compound, space group, case, method, remark, result
hexagonal V2AlC, P63/mmc, calcium atom occupying an aluminum lattice site (Ca_{Al}), RPBE on r²SCAN geometries, not checked against measurements, solution energy (against bulk Ca and bulk Al) 2.98 eV
cubic NiSi2, Fm-3m, niobium atom occupying a silicon lattice site (Nb_{Si}), RPBE on r²SCAN geometries, not checked against measurements, solution energy (against bulk Nb and bulk Si) 0.57 eV
Ta4N3, I4/mmm, "Ge on N's site, vacancy-ordered rock-salt structure, the lowest of the inequivalent sites", optB86b-vdW on r²SCAN geometries, not checked against measurements, solution energy (against bulk Ge and N2) 6.19 eV
amorphous ZrSiO4, -, "one Kr atom, at one cell's lowest site, centred 2.37 Å from the nearest atom of the undisturbed glass, closest contact Kr to O 2.79 Å", r²SCAN on r²SCAN+rVV10 geometries, not checked against measurements; a learned potential made the glass, "solution energy (from the free gas, negative if bound) 0.91 eV"
vitreous Ga2O3, -, "one Ne atom, lowest-energy site in one cell, centered 2.24 Å from the nearest atom of the pristine glass, shortest contact Ne–O 2.43 Å", r²SCAN+rVV10, not checked against measurements; a learned potential made the glass, "solution energy (from the free gas, negative if bound) 0.29 eV; zero-point correction to the solution energy 0.03 eV"
extra Ge atom in OSG (SiCOH) in which one quarter of the bridges are CH2, -, "charge state q = +1, electron chemical potential at midgap, average over the cells' most stable sites", PBEsol on r²SCAN geometries, not checked against measurements; the glass is a bond-switching model, solution energy (against bulk Ge) 3.30 eV; solution energy (against a free Ge atom) -0.85 eV
tetragonal MoSi2, I4/mmm, "bismuth atom occupying a silicon lattice site (Bi_{Si}), chemical-potential range limited by precipitation of the pure elements or by vacancies forming spontaneously, without other compounds as competing phases", optB86b-vdW on r²SCAN geometries, not checked against measurements; may not be converged with the cell's size, "solution energy (Mo-rich, Bi from bulk Bi) 3.09 eV; solution energy (Si-rich, Bi from bulk Bi) 3.78 eV"
cubic IrAl, Pm-3m, gold atom occupying an aluminum lattice site (Au_{Al}), DFT (r2SCAN), not checked against measurements; the ideal crystal is unstable in this method; may not be converged with the cell's size, solution energy (against bulk Au and bulk Al) 3.15 eV
an extra Ni atom in amorphous Y2Si2O7, -, "charge +3, Fermi level at mid-gap, mean over cells' lowest sites", r²SCAN+rVV10 on r²SCAN geometries, not checked against measurements; a learned potential made the glass, solution energy (against bulk Ni) 3.51 eV; solution energy (against a free Ni atom) -1.34 eV
hexagonal TaN, P-6m2, "gallium atom occupying a tantalum lattice site (Ga_{Ta}), chemical-potential range limited by precipitation of the pure elements or by vacancies forming spontaneously, without other compounds as competing phases", DFT (r2SCAN), not checked against measurements, "solution energy (Ta-rich, Ga from bulk Ga) 4.29 eV; solution energy (N-rich, Ga from bulk Ga) 1.63 eV"
hexagonal MoC, P-6m2, sodium at an interstitial site (Na_{i}), PBEsol on r²SCAN geometries, not checked against measurements, solution energy (against bulk Na) 10.66 eV
NbAl3, I4/mmm, Ca on Nb's site, DFT (r2SCAN), not checked against measurements, solution energy (against bulk Ca and bulk Nb) 2.82 eV